ScTi4N5 [Immm] (ion: Ti, by: vacancy, directions: 1) was studied in a learned potential (on structures that it relaxed and DFT didn't), where its Ti vacancy migration barrier along the lowest-energy path (machine-learning potential) equals 3.95 eV.